DFT results

Calculations on Ni3Cd (space group P63/mmc) with r2SCAN yield a net magnetization of 0.37 μB/atom.
With PBEsol, we obtain for ordered CrCoSi0.5Ge0.5 (space group P-6m2) (superlattice with a 1 + 1 repeat) a net magnetization of 0.68 μB/atom.